First-principles data

We ran rev-vdW-DF2 on the reaction Ru(hfac)(CO)* → Ru(hfac)* + CO* on Ru(0001) (hfac: hexafluoroacetylacetonate) and found that its Ru-C bond length in the transition state (breaking bond) is 2.48 angstrom, its absolute value of the transition-state imaginary frequency, frozen slab is 55 cm^-1, its net Bader charge of the adsorbate at the transition state is -1.30 e and its zero-point energy correction to the forward activation energy is 0.00 eV.